## stannite copper manganese tin selenide (No. 121)
HSE06 hybrid DFT results
remark: doubtful
theoretical bandgap energy: 0.76 eV
experiment: Cu2MnSnSe4 (kesterite, I-4): band gap = 0.88 eV (direct)